Within PBEsol, harmonic, Os2 W1 Zn1 (space group Fm-3m) (element: Zn) is found to have a lowest Γ-point optical phonon frequency (PBEsol, negative if imaginary) of 125 cm-1, a highest zone-centre vibrational frequency in PBEsol neglecting LO–TO splitting of 210 cm-1, a minimum phonon wavenumber over wave vectors that double the unit cell (DFT-PBEsol, negative when imaginary) of 48 cm-1, a PBEsol frequency of the most unstable phonon mode (negative, or 0 if no mode is unstable) of 0 cm-1, a PBEsol highest phonon frequency ω_max of 237 cm-1 and a ⟨ωph⟩ from PBEsol of 154 cm-1. Within r2SCAN, Li1 Sb2 Y1 (space group P4/nmm) is found to have a net magnetization of 0.00 μ_B/atom. Al2 Ir3 Zn1 (space group P4/mmm) was studied in r2SCAN, where its net magnetization equals 0.00 μ_B/atom. Within PBEsol, for the best-conducting or the mean polarisation, Al1 Sc2 Si3 (space group Amm2) (wavelength: 633, thickness: 10) is found to have a lowest plasmon energy (best-conducting or mean polarization) of 16.41 eV.